DFT results

formula & symmetry & system & functional & result \\
\hline
TiCuZnIn & F-43m & - & MACE-MPA-0 (machine-learned potential) & energy of formation -0.02 eV/atom \\
zinc-blende SnGe & - & -1.5% biaxial strain parallel to (110) & mBEEF & volume 28.1 Å³/atom \\
hexagonal LaCu2Ga3 & P6/mmm, hexagonal & +0.8% biaxial strain parallel to (10-10) & HSE06 hybrid DFT & volume 17.8 Å³/atom \\
monoclinic CdZnAl3InO8 & Cm, monoclinic & - & Hartree-Fock & volume 10.9 Å³/atom \\
MgCd4S3Te2 & R3m & - & HSEsol & mean electron mass 0.16 m_e \\
monoclinic ZnV2Te4 & C2/m, monoclinic & - & DFT (PBEsol) & density of states within about 0.2 eV of the Fermi level 0.333 states/eV per atom; spin polarisation near the Fermi level 42.78 %; largest spin moment on one atom 1.961 μB \\
cubic HfZrMoRh & F-43m, cubic & - & r2SCAN+rVV10 & volume 17.5 Å³/atom \\
cubic ScCu4In & F-43m, cubic & +0.8% axial strain in the [001] direction & r2SCAN+rVV10 & volume 14.2 Å³/atom \\